First-principles data

CHf2 (space group P-3m1) by hybrid DFT (HSE06) -> density of states within about 0.2 eV of the Fermi energy 0.493 states/eV per atom, Fermi-surface average of vF 4.287 10⁵ m/s
Ge7Si (space group P-4m2), (001) plane strained biaxially by -0.8% by MACE-MPA-0 (machine-learned potential) -> strain energy 1.084 meV per atom, average in-plane stress (tensile positive) -0.964 GPa
MgFePd6 (space group Cmmm) by vdW-DF2 -> density of states within about 0.4 eV of the Fermi energy 0.937 states/eV per atom, spin polarization around the Fermi energy -26.48 %, largest local magnetic moment (spin contribution) 3.123 μ_B
Sr3TiSnO7 (space group I4mm) by hybrid DFT (HSE06) -> computed lowest direct bandgap 3.863 eV, hole effective mass (harmonic mean over directions) 1.411 mₑ
CoPt2 (space group Immm), ferromagnetic alignment by DFT-PBEsol -> lattice parameter along the a axis 2.689 angstrom, b lattice parameter 3.747 angstrom, c 8.169 angstrom, crystallographic density Dx 18.12 g/cm3, average nearest-neighbor distance 2.641 angstrom
hexagonal La2O3 (space group P-3m1), under +1.8% shear between [11-20] and [1-100] by WC -> strain energy 0.788 meV per atom, τ_shear 0.867 GPa
Ge2I6Sr (space group C2/m), (001) biaxial strain, ε∥ = +2%, ε⊥ = 0 by DFT (r2SCAN) -> computed lowest direct bandgap 2.639 eV
BaMnO6Os (space group P312), (0001) plane strained biaxially by -4.5% by DFT (r2SCAN) -> lattice parameter along the a axis 4.877 angstrom, c 6.018 angstrom, crystallographic density Dx 6.410 g/cm3, average nearest-neighbor distance 1.959 angstrom, shortest Os–neighbor distance in the first coordination shell 1.911 angstrom, distance from osmium to the furthest atom in its first coordination sphere 1.911 angstrom
HfScIr2 (space group P42/mmc) by r²SCAN+rVV10 -> ΔHf -1.04 eV per atom
HSScSe (space group Cmc21), (010) biaxial strain, ε∥ = +3%, ε⊥ = 0 by HSE06+D3(BJ) -> strong-absorption edge at α = 10 × 10⁴ cm⁻¹ 3.180 eV, R at 589 nm 17.45 %, refractive index at 589 nm 2.435, extinction coefficient κ (λ = 589 nm) 0.000, refractive index at 193 nm 1.658, extinction coefficient κ (λ = 193 nm) 1.360
N4S3SeSr10 (space group P1), (010) biaxial strain, ε∥ = -3%, ε⊥ = 0 by hybrid DFT (HSE06) -> average nearest-neighbor distance 2.601 angstrom, shortest S–neighbor distance in the first coordination shell 2.909 angstrom, distance from sulfur to the furthest atom in its first coordination sphere 3.125 angstrom
Ag2CuF4 (space group Cmce) by hybrid DFT (HSE06) -> magnetization M 0.14 Bohr magnetons per atom
Pb2SnTe4Zn (space group P4/mmm), at a pressure of 1.5 GPa by DFT (r2SCAN) -> density of states within about 0.2 eV of the Fermi energy 0.151 states/eV per atom
CrIr6Ru2 (space group C2/m) by MACE-MPA-0 (machine-learned potential) -> volume 14.1 Å³ per atom
Ni3Si (space group Fm-3m), on the lattice of Fe3Si by DFT (r2SCAN) -> average nearest-neighbor distance 2.436 angstrom, mean bond length between the Ni site and its 8 nearest neighbours 2.436 angstrom
PtAg2CuAl4 (space group P3m1) by DFT (LDA) (remark: doubtful: it includes the strain energy of another functional's geometry) -> ΔHf -0.36 eV per atom